DFT results

Cs2KP in P6_3/mmc, no. 194 by DD-RSH-CAM with spin-orbit coupling → calculated difference between the lowest direct and fundamental band gaps (E_dir − Eg) in DD-RSH-CAM 0.19 eV